We ran MACE-MPA-0 (machine-learned potential) on Zr2Rh4NiIr (Cmmm) and found that its lowest optical phonon at the zone centre (negative if imaginary) is 99.43 cm⁻¹.

When monoclinic Fe<sub>2</sub>Ir<sub>4</sub>Ni<sub>3</sub> (C2/m, #12) is calculated with PET-OMat-S (machine-learned potential) (remark: not the ground state), the energy of formation is -0.04 eV/atom.

When Cu2SiSe3 (P21/c) (-1.5% biaxial strain in the (001) plane) is calculated with HSE06, the calculated smallest direct gap is 1.965 eV.

We ran SevenNet-l3i5 (machine-learned potential) on orthorhombic Sc<sub>4</sub>As<sub>3</sub>S (Cmmm, #65) and found that its volume is 20.2 Å³/atom.

We ran BEEF-vdW on rhombohedral WNi<sub>2</sub>Si<sub>3</sub> (R3m, #160) and found that its density of states within about 0.2 eV of the Fermi level is 0.420 states/eV per atom.

We ran WC on TiOsFeAl (F-43m) (+1.2% biaxial strain in the (001) plane) and found that its density of states within about 0.2 eV of the Fermi level is 0.763 states/eV per atom, its mean Fermi velocity is 2.659 10⁵ m/s, its spin polarisation near the Fermi level is -68.57 % and its largest spin moment on one atom is 0.991 μB.

We ran PBEsol on monoclinic Mg<sub>3</sub>HgSSe<sub>3</sub> (Pm, #6) and found that its hole mass (harmonic mean over directions) is 0.400 m_e and its median energy of the optical transitions is 5.452 eV.

We ran SevenNet-l3i5 (machine-learned potential) on rhombohedral In<sub>3</sub>Ga<sub>2</sub>As<sub>2</sub>Sb<sub>3</sub> (R3m, #160) and found that its shear modulus (Hill average) is 15.26 GPa, its Young's modulus (Hill average) is 40.65 GPa, its elastic constant C11 is 60.55 GPa, its elastic constant C12 is 30.06 GPa, its elastic constant C13 is 28.44 GPa and its elastic constant C33 is 67.56 GPa.

When NiZn2Cu4 (R3m) is calculated with PBEsol, the volume is 11.8 Å³/atom.

We ran r2SCAN+D3(BJ) on monoclinic NbNO<sub>2</sub>F<sub>6</sub> (C2/m, #12) and found that its density is 3.181 g/cm³.

We ran PET-MAD-S 1.6 (machine-learned potential) on Cd3BeS2Te2 (Pmm2) (remark: without LO-TO splitting) and found that its top optical phonon is 459 cm-1.

We ran PET-OMat-S (machine-learned potential) on TaPt (Pm-3m) (remark: doubtful: the cell is unstable against strain in DFT) and found that its elastic constant C11 is 185.9 GPa, its elastic constant C12 is 254.9 GPa and its elastic constant C44 is 42.05 GPa.